- the 180° domain wall on (31-40) in wurtzite AgI, an IDB* with a kink every 3½ cells, whose step moves those kinks: r2SCAN+rVV10 average silver bond length within a domain 2.821 Å, average silver bond length at the domain wall 2.851 Å, mean Ag bond length at the transition state for domain-wall motion 2.845 Å
- ilmenite phase of AgTaO<sub>3</sub>, fully relaxed, space group P-1: r2SCAN+rVV10 (remark: not checked against measurements; the ilmenite-type cell's phonons weren't tested) average Ag bond length 2.464 Å, Ag-site ECoN 5.7, average Ta bond length 1.982 Å, Ta-site ECoN 5.7